Co2 Hg1 Rh1 Sc4 (R-3m) / DFT-PBEsol / cell volume per atom: 16.6 A^3/atom
S2 Se2 Te2 Zr3 (P3m1) / rev-vdW-DF2 / cell volume per atom: 25.8 A^3/atom
Ba1 Cd1 Ga2 Pt1 (I-4m2), -2.25% [110] uniaxial strain / MACE-MPA-0 (machine-learned potential) / cell volume per atom: 23.3 A^3/atom
Co1 Hf1 Ru1 Ti1 (P4mm) / TM / cell volume per atom: 14.8 A^3/atom